gaseous InHMe2 (name: hydridodimethylindium) was studied in ωB97M-V without VV10//ωB97X-D3(BJ), where its dipole moment equals 0.55 D.
gaseous Al(OSi(OH)(OSiH3)2)(CH3)2 was studied in ωB97X-D3(BJ), where its dipole moment equals 1.68 D.
Within ωB97M-V without VV10//ωB97X-D3(BJ), gaseous V(OiPr)2 (name: diisopropoxovanadium) is found to have a dipole moment of 0.14 D.
gaseous Zn(C10H20N3S2)2 (C10H20N3S2 has SMILES CCN(CC)C(=S)N=C([S-])N(CC)CC) (from the crystal with space group P21/c, 4 formula units per primitive cell) was studied in rev-vdW-DF2, where its dipole moment equals 2.81 D and its mean Zn-S bond length equals 2.326 Å.
Within scalar-relativistic r2SCAN, a pair of neutral Mg and I atoms in vacuum (lowest electronic state found, positive if the I end is positive) is found to have a dipole moment (0.2 Å apart) of 3.26 D, a dipole moment (0.25 Å apart) of 1.34 D, a dipole moment (0.3 Å apart) of 0.51 D, a dipole moment (0.35 Å apart) of -0.39 D, a dipole moment (0.4 Å apart) of -2.19 D and a dipole moment (0.45 Å apart) of -1.59 D.
Within scalar-relativistic r2SCAN, a pair of neutral Be and Zn atoms in vacuum (lowest electronic state found, positive if the Zn end is positive) is found to have a dipole moment (0.35 Å apart) of -1.94 D, a dipole moment (0.4 Å apart) of -2.27 D, a dipole moment (0.45 Å apart) of -2.64 D, a dipole moment (0.5 Å apart) of -2.92 D, a dipole moment (0.6 Å apart) of -2.34 D and a dipole moment (0.7 Å apart) of -1.21 D.
a pair of neutral C and V atoms in vacuum (lowest electronic state found, positive if the V end is positive) was studied in scalar-relativistic r2SCAN, where its dipole moment (0.1 Å apart) equals 2.13 D, its dipole moment (0.125 Å apart) equals 3.75 D, its dipole moment (0.15 Å apart) equals 3.64 D, its dipole moment (0.2 Å apart) equals 3.27 D, its dipole moment (0.25 Å apart) equals 2.83 D and its dipole moment (0.3 Å apart) equals 2.28 D.
Within ωB97M-V without VV10//ωB97X-D3(BJ), gaseous [CuH]2 (name: copper monohydride dimer) is found to have a dipole moment of 6.06 D.
a pair of neutral Mg and Cs atoms in vacuum (lowest electronic state found, positive if the Cs end is positive) was studied in scalar-relativistic r2SCAN, where its dipole moment (1.1 Å apart) equals 5.28 D, its dipole moment (1.2 Å apart) equals 5.35 D, its dipole moment (1.3 Å apart) equals 5.42 D, its dipole moment (1.4 Å apart) equals 5.53 D, its dipole moment (1.5 Å apart) equals 5.72 D and its dipole moment (1.6 Å apart) equals 5.96 D.
gaseous SbHF2 (name: difluorohydridoantimony) was studied in ωB97M-V without VV10//ωB97X-D3(BJ), where its dipole moment equals 3.30 D.
gaseous MoO2(NH2)2 was studied in PBE0-D3(BJ), where its dipole moment equals 3.91 D, its HOMO energy equals -7.70 eV, its computed HOMO-LUMO gap equals 5.87 eV, its zero-point energy equals 149.3 kJ/mol, its standard entropy at 298 K equals 344 J/(mol K) and its harmonic wavenumber of the strongest infrared band equals 368 cm-1.
gaseous [BeI2]2 was studied in PBE0-D3(BJ), where its dipole moment equals 0.01 D, its HOMO energy equals -7.48 eV, its computed HOMO-LUMO gap equals 6.13 eV, its zero-point energy equals 19.4 kJ/mol, its standard entropy at 298 K equals 433 J/(mol K) and its harmonic wavenumber of the strongest infrared band equals 673 cm-1.
Within ωB97M-V without VV10//ωB97X-D3(BJ), gaseous WOS2 (name: oxodisulfidotungsten) is found to have a dipole moment of 3.99 D.
a pair of neutral H and Co atoms in vacuum (lowest electronic state found, positive if the Co end is positive) was studied in scalar-relativistic r2SCAN, where its dipole moment (0.05 Å apart) equals 0.30 D, its dipole moment (0.07 Å apart) equals 0.39 D, its dipole moment (0.1 Å apart) equals 0.37 D, its dipole moment (0.125 Å apart) equals 0.34 D, its dipole moment (0.15 Å apart) equals 0.34 D and its dipole moment (0.2 Å apart) equals 0.38 D.
gaseous [Ti(NEtMe)4]2 was studied in PBE0-D3(BJ), where its dipole moment equals 0.00 D, its HOMO energy equals -5.69 eV, its computed HOMO-LUMO gap equals 5.27 eV, its zero-point energy equals 2314.7 kJ/mol, its standard entropy at 298 K equals 1222 J/(mol K) and its harmonic wavenumber of the strongest infrared band equals 2970 cm-1.
an isolated pair of neutral Te and Xe atoms (lowest electronic state found, positive if the Xe end is positive) was studied in scalar-relativistic r2SCAN, where its dipole moment (1.4 Å apart) equals 2.59 D, its dipole moment (1.5 Å apart) equals 2.72 D, its dipole moment (1.6 Å apart) equals 2.85 D, its dipole moment (1.8 Å apart) equals 3.11 D, its dipole moment (2 Å apart) equals 3.35 D and its dipole moment (2.2 Å apart) equals 3.51 D.
a pair of neutral As and Tc atoms in vacuum (lowest electronic state found, positive if the Tc end is positive) was studied in scalar-relativistic r2SCAN, where its dipole moment (2.2 Å apart) equals 2.97 D.
Within ωB97M-V without VV10//ωB97X-D3(BJ), gaseous InCl2(OSiH3) (name: dichloro(siloxo)indium) is found to have a dipole moment of 0.19 D.
an isolated pair of neutral Sc and Co atoms (lowest electronic state found, positive if the Co end is positive) was studied in scalar-relativistic r2SCAN, where its dipole moment (0.2 Å apart) equals 1.50 D, its dipole moment (0.25 Å apart) equals -3.16 D, its dipole moment (0.3 Å apart) equals -3.37 D, its dipole moment (0.35 Å apart) equals -3.52 D, its dipole moment (0.4 Å apart) equals 0.75 D and its dipole moment (0.45 Å apart) equals -0.27 D.
a pair of neutral Br and Tl atoms in vacuum (lowest electronic state found, positive if the Tl end is positive) was studied in scalar-relativistic r2SCAN, where its dipole moment (0.35 Å apart) equals -3.77 D, its dipole moment (0.4 Å apart) equals -2.61 D, its dipole moment (0.45 Å apart) equals 0.70 D, its dipole moment (0.5 Å apart) equals 3.79 D, its dipole moment (0.6 Å apart) equals -0.14 D and its dipole moment (0.7 Å apart) equals -2.37 D.
gaseous In(CH3)Cl2 was studied in ωB97X-D3(BJ), where its dipole moment equals 3.75 D.
Within ωB97X-D3(BJ), gaseous IrH(CH2CHCH2)Cl(CO)2 is found to have a dipole moment of 4.81 D.
a pair of neutral Ni and Se atoms in vacuum (lowest electronic state found, positive if the Se end is positive) was studied in scalar-relativistic r2SCAN, where its dipole moment (0.25 Å apart) equals 0.36 D, its dipole moment (0.3 Å apart) equals 0.36 D, its dipole moment (0.35 Å apart) equals 1.04 D, its dipole moment (0.4 Å apart) equals 1.33 D, its dipole moment (0.45 Å apart) equals 3.82 D and its dipole moment (0.5 Å apart) equals 5.53 D.
gaseous Al2(C7H10NO)2(Me)4 (C7H10NO has SMILES [O-]N=C1CC2CCC1C2) (from the crystal with space group C2/c, 2 formula units per primitive cell) was studied in rev-vdW-DF2, where its dipole moment equals 0.00 D, its mean Al-O bond length equals 1.821 Å, its mean Al-N bond length equals 1.988 Å and its mean Al-C bond length equals 1.972 Å.